Simulation summary

| Crystal | Space group | Method | Result |
|---|---|---|---|
| Au₅HgSi | P4/mmm | r2SCAN, from the Fermi surface | average unscreened plasma frequency 7.18 eV |
| SrCaN4 | P4/mmm | r²SCAN | theoretical density 3.57 g/cm^3; signed distance to the hull of all other phases (positive above) 27 meV atom⁻¹; atomisation energy per atom 4.46 eV per atom; density of states at the Fermi energy 0.06 per eV per atom |
| AgAlGeSe₄ | I4̄ | r2SCAN+rVV10 | κL along the highest-κ direction at 300 K (r2SCAN, BTE) 2.22 W/mK |
| LiMg₂Si₄As₇ | P2₁ | LDA | shear elastic modulus 28 GPa; E 73 GPa |